Calculated properties

## wurtzite AlN doped with 8.33% In on the cation sites, (0001) film, εxx = εyy = +1%, single SQS cell (Al44In4N48), single ferroelectric domain
LDA results
remark: not checked against measurements
stiffness coefficient C11: 359 GPa
stiffness coefficient C12: 127 GPa
stiffness coefficient C13: 109 GPa
stiffness coefficient C33: 334 GPa
stiffness coefficient C44: 110 GPa

## ZrO2:Al (Pca2₁, 6.25% cation-site substitution, 1.56% of O sites vacant for charge balance), film orientation (001), biaxial strain 0%, alloy model: one Zr30Al2O63 SQS, domain state: single, tensor axes: 1 = long axis, 3 = P direction from the fluorite reference
LDA results
remark: not checked against measurements
stiffness coefficient C11: 348 GPa
stiffness coefficient C22: 390 GPa
stiffness coefficient C33: 394 GPa
stiffness coefficient C23: 137 GPa
stiffness coefficient C13: 117 GPa
stiffness coefficient C12: 143 GPa

## wurtzite Al0.67Sc0.33N with Ge on 12.5% of the cation sites and compensating vacancies on 4.17% of the cation sites, stress-free, one quasi-random Al24Sc16Ge6N48 cell, single domain
LDA results
remark: not checked against measurements
stiffness coefficient C11: 271 GPa
stiffness coefficient C12: 138 GPa
stiffness coefficient C13: 115 GPa
stiffness coefficient C33: 191 GPa
stiffness coefficient C44: 88 GPa

## wurtzite AlN doped with 8.33% Lu on the cation sites, zero stress, single Al44Lu4N48 SQS, monodomain state
r²SCAN+rVV10 results
remark: not checked against measurements
stiffness coefficient C11: 368 GPa
stiffness coefficient C12: 142 GPa
stiffness coefficient C13: 117 GPa
stiffness coefficient C33: 330 GPa
stiffness coefficient C44: 113 GPa

## polar orthorhombic (Pca21) ZrO2 with La on 6.25% of the cation sites and Ta on 6.25% of the cation sites, (001) film at 0% biaxial strain, one quasi-random Zr28La2Ta2O64 cell, single domain, axis 1 the long one and 3 along the polarization as counted from fluorite
PBEsol results
remark: not checked against measurements
stiffness coefficient C11: 336 GPa
stiffness coefficient C22: 365 GPa
stiffness coefficient C33: 348 GPa
stiffness coefficient C23: 128 GPa
stiffness coefficient C13: 109 GPa
stiffness coefficient C12: 138 GPa

## w-AlN:Sc with Sc at 50% of cation sites, located in every other (0001) cation plane, Al24Sc24N48 supercell, zero stress, monodomain
r²SCAN results
stiffness coefficient C11: 279 GPa
stiffness coefficient C12: 122 GPa
stiffness coefficient C13: 131 GPa
stiffness coefficient C33: 206 GPa
stiffness coefficient C44: 74 GPa

## polar orthorhombic (Pca21) Hf0.5Zr0.5O2 with Mg on 3.12% of the cation sites and compensating vacancies on 1.56% of the O sites, (111) film at 0% biaxial strain, one quasi-random Zr16Hf15MgO63 cell, single domain, axis 1 the long one and 3 along the polarization as counted from fluorite
PBEsol results
remark: not checked against measurements
stiffness coefficient C11: 357 GPa
stiffness coefficient C22: 375 GPa
stiffness coefficient C33: 373 GPa
stiffness coefficient C23: 126 GPa
stiffness coefficient C13: 112 GPa
stiffness coefficient C12: 140 GPa

## wurtzite ZnO doped with 33.3% Mg on the cation sites, (0001) film, εxx = εyy = +2%, single SQS cell (Zn32Mg16O48), single ferroelectric domain
r²SCAN results
remark: not checked against measurements
stiffness coefficient C11: 199 GPa
stiffness coefficient C12: 110 GPa
stiffness coefficient C13: 102 GPa
stiffness coefficient C33: 149 GPa
stiffness coefficient C44: 50 GPa